Simulation summary

According to r2SCAN+rVV10, amorphous SiO2 bearing 4.1 Si-CH3 per nm², with adsorbed HfBr4 (non-dissociative adsorption, θ = 0.69 nm⁻²) (remark: one small patch, and a learned potential made the glass) has a shortest Hf(adsorbate)-O(surface) bond length of 2.35 angstrom and a largest change in Br–Hf bond distance upon adsorption of 0.110 angstrom.